Computed values

quartz (SiO2) (P3221), defect pair of Ga substituting for Si and N substituting for O, charge 0, spin 1, about C1 symmetry, nucleus: Ga with 3 O at 1.76 to 1.77 Å and 1 N at 2.00 Å, part of the defect, 2.0 Å from the atom with the most spin by r2SCAN on HSE06 geometries → CQ(⁶⁹Ga) 49.1 MHz, atomic spin population (Voronoi partitioning) -0.006 electrons
low-density a-InGaZnO4 model with ρ = 4.75 g·cm⁻³, O atom (bonded to 1 In, 1 Ga and 1 Zn; 3.34 Å from the defect) at interstitial H (charge -1; as a hydroxyl; nearest metals In at 2.7 Å, In at 2.8 Å, In at 2.8 Å, Ga at 2.8 Å and Ga at 2.9 Å) by r²SCAN (remark: such values missed their lab check; a learned potential made the glass; it may ionize in a larger cell; metals trap two of the electrons, and in HSE06 such forms are almost never as stable as charge +1; includes a lasting rearrangement of the glass) → oxygen-17 quadrupolar coupling C_Q 3.03 MHz, asymmetry parameter of the nuclear quadrupole interaction 0.80
the reaction HCOOH* → CHOH* + O* on Ru(0001) precovered with 9.8 CO per nm², 1.02 nm² cell by harmonic transition-state theory on optB88-vdW//rev-vdW-DF2 (remark: the same calculation in rev-vdW-DF2 missed its lab check on clean surfaces' barriers; any barrier to entering the layer is left out) → log10(reaction probability per collision from the gas) at 300 °C, site blocking by the layer ignored -7.8
clean monoclinic HfO2(-111) slab, C atom (bonded to H, N and C; one of 2 alike) of intact adsorbed pyridine, surface concentration Γ = 0.76 nm⁻² by r2SCAN ΔSCF on r2SCAN+rVV10 geometries (remark: not checked against measurements) → core-level C 1s binding-energy shift (relative to C bonded to H, N and C in gaseous pyridine) 0.09 eV, initial-state part of the C 1s shift (relative to C bonded to H, N and C in gaseous pyridine) 1.40 eV, final-state (screening) part of the C 1s shift (relative to C bonded to H, N and C in gaseous pyridine) -1.31 eV